Calculated properties

| Compound | Symmetry | System | Functional | Remark | Result |
|---|---|---|---|---|---|
| ordered InP0.8As0.2 | Imm2 | - | LDA | - | calculated energy band gap 0.37 eV |
| SrZn2F6 | C2/m | -2.4% biaxial strain in the (001) plane | PBEsol | - | lowest zone-center optical phonon frequency (negative if imaginary) 73.49 cm^-1; one-third of the trace of the high-frequency dielectric tensor 2.299; isotropically averaged refractive index n(λ → ∞) 1.516 |
| CsRbLi4Bi2 | Pmm2 | - | PBEsol | doubtful | direction-averaged hole mass mh (harmonic mean) 0.172 m_0 |
| tungsten chromium silicide (W2Cr3Si) | Amm2 | - | AM05 | - | calculated energy band gap 0.00 eV |
| sodium terbium oxide (NaTbO2) | I4_1/amd | +0.5% biaxial strain parallel to (001) | HSE06 | - | magnetization M 1.50 Bohr magnetons per atom |
| zinc platinum silicide (ZnPt2Si2) | C2/m | - | r2SCAN+SOC | - | cell volume per atom 16.0 Å³ per atom |
| ordered AlAs0.2Sb0.8 | R3m | - | vdW-DF2 | - | me* 0.12 m_0 |
| Bi4SOSe2Cl4 | Cm | +3% strain applied along the [001] axis | r2SCAN+D3(BJ)+SOC | - | calculated direct gap Eg,dir 1.228 eV |